DFT results

Task: estimate the PBEsol ΔSCF on r2SCAN+rVV10 geometries result for a surface Ni atom (bonded to 4 Si, and to Cl of the adsorbate; 0.1 Å above the adsorbate-free surface's top heavy atom) beside intact adsorbed WCl5 on bare NiSi (010) substrate (Pnma axes, b < a, c) (0.89 nm⁻² coverage) (remark: its lab check passed, but had no case like this; the thin slab distorts; the surface is metastable, as it has a lower form; at best metastable, as a reacted form is lower).
Answer: XPS chemical shift of Ni 2p3/2 from the substrate component -0.86 eV

Task: estimate the PBEsol ΔSCF on r2SCAN+rVV10 geometries result for a surface Ni atom (bonded to 9 Ni, and to Cl of the adsorbate; level with the adsorbate-free surface's top heavy atom; one of 3 alike) beside the adsorbed product of the step MoO2Cl2 → MoO2Cl* + Cl* on uncovered (111) face of nickel (1.20 nm⁻² coverage) (remark: its lab check passed, but had no case like this; the product may have lower forms; about the mean of a spin-split line).
Answer: XPS chemical shift of Ni 2p3/2 from the substrate component -0.24 eV